Simulation summary

Q: What does SevenNet-0 (machine-learned potential) give for monoclinic BaSrIn₄O₈ (barium strontium indium oxide) (No. 6)?
A: The volume is 15.9 Å³ per atom.